compound  symmetry  case  method  remark  result
Ru₂CuAl₃ (101) surface  P4/mmm  11.4 Å thin film  SOGGA  doubtful: it includes the strain energy of another functional's geometry  surface energy 2.87 J/m2
Ti2ZrCoRh2  I4mm  -  HSE06 hybrid DFT  doubtful: it includes the strain energy of another functional's geometry  energy of mixing from Ti2ZrCo3 and Ti2ZrRh3 in the P4/mmm structure -108.8 meV/atom